Calculated properties

Compound; Space group; Method; Density of states within about 0.2 eV of the Fermi level [states/eV per atom]; Mean Fermi velocity [10⁵ m/s]
rhombohedral HgGaSe2; R-3m; WC; 0.187; 11.71